compound & method & remark & ΔE$_{diss}$(0 K) [eV] \\
\hline
gas-phase dissociation BH2(SiMe3) → BH(SiMe3) + H & ωB97M-V//ωB97X-D3(BJ) & not checked against measurements & 4.30 \\